Compound  Case  Method  Remark  Base-10 logarithm of the forward rate constant in s⁻¹ at 25 °C, with the adsorbed state as the initial state  Base-10 logarithm of the forward rate constant in s⁻¹ at 250 °C, with the adsorbed state as the initial state  Base-10 logarithm of the forward rate constant in s⁻¹ at 600 °C, with the adsorbed state as the initial state
InP(100)-(2×2), ending in P dimers with one H each  etch step *In + *PH + HF(g) + HF(g) → *In-F + *PH-H + HF(g) (HF splitting its H-F bond over In and PH, with a second HF as the proton's relay), periodic surface cell, 1.39 nm² in area  transition-state theory on r²SCAN+rVV10  not checked against measurements  0.8  5.8  8.5